Computed values

Task: estimate the r2SCAN meta-GGA result for fluorite-type radium fluoride (111).
Answer: surface energy per unit area 0.3 J m-2

Task: estimate the r2SCAN meta-GGA result for CuNbSi (112) (Pnma).
Answer: surface energy per unit area 2.1 J m-2

Task: estimate the r2SCAN meta-GGA result for Cd3Sb2O8 (211) (I41/a) (remark: may be polar).
Answer: surface energy per unit area 1.1 J m-2

Task: estimate the r2SCAN meta-GGA result for Ga4SiSe4 (210) (I-4).
Answer: surface energy per unit area 0.6 J m-2

Task: estimate the r2SCAN meta-GGA result for Al4Cu3Si4 (130) (Ibam).
Answer: surface energy per unit area 0.9 J m-2

Q: What does DFT (PBEsol) give for the (001) surface of WAl (P4/nmm)?
A: The surface energy per unit area is 1.4 J m-2.

Task: estimate the r2SCAN meta-GGA result for the (130) surface of Y3Pt3InSb2 (Imm2).
Answer: surface energy per unit area 1.1 J m-2

Q: What does DFT (PBEsol) give for the (102) surface of VTc2Si (P4/mmm)?
A: The surface energy per unit area is 2.7 J m-2.

Task: estimate the r2SCAN meta-GGA result for YNa2SbO (110) (P4/mmm).
Answer: surface energy per unit area 0.7 J m-2

Task: estimate the r2SCAN meta-GGA result for orthorhombic perovskite lanthanum indate (100).
Answer: surface energy per unit area 1.2 J m-2

Task: estimate the r2SCAN meta-GGA result for PbBa3O (10-11) (P63/mmc) (remark: may be polar).
Answer: surface energy per unit area 0.5 J m-2

Q: What does r2SCAN+rVV10 give for SnPbGe2Te4 (100) (Cm)?
A: The surface energy per unit area is 0.4 J m-2.

Q: What does r2SCAN meta-GGA give for Ti2LiN3 (110) (Cmcm)?
A: The surface energy per unit area is 1.4 J m-2.

Task: estimate the r2SCAN meta-GGA result for Zn2AgTlAs2S6 (112) (I-42m) (remark: may be polar).
Answer: surface energy per unit area 0.4 J m-2

Task: estimate the r2SCAN meta-GGA result for La4310 (103) (I4/mmm).
Answer: surface energy per unit area 1.4 J m-2

Task: estimate the r2SCAN+D4 result for the (40-1) surface of ScSbTe2I2 (C2/m).
Answer: surface energy per unit area 0.1 J m-2

Task: estimate the r2SCAN meta-GGA result for CuPd2Sr3 (10-10) (P-3m1).
Answer: surface energy per unit area 0.6 J m-2

Task: estimate the r2SCAN+rVV10 result for SnNiSe (221) (P213) (no spin).
Answer: surface energy per unit area 1.0 J m-2

Task: estimate the r2SCAN meta-GGA result for the (310) surface of ScHf4MoTc2O (P4/mmm).
Answer: surface energy per unit area 2.4 J m-2

Task: estimate the r2SCAN+rVV10 result for scandium pyrogermanate (001) (P43212) (remark: may be polar).
Answer: surface energy per unit area 1.8 J m-2

Task: estimate the r2SCAN meta-GGA result for PdNi3Si4 (011) (Pm) (no spin).
Answer: surface energy per unit area 1.6 J m-2

Task: estimate the r2SCAN meta-GGA result for tantalum borate (110) (I41/a).
Answer: surface energy per unit area 0.7 J m-2

Task: estimate the r2SCAN meta-GGA result for Hf6C3N4 (3-2-12) (R3).
Answer: surface energy per unit area 1.6 J m-2

Q: What does r2SCAN meta-GGA give for BiSn3Hg4Ra8 (001) (Pmm2) (another cut)?
A: The surface energy per unit area is 0.3 J m-2.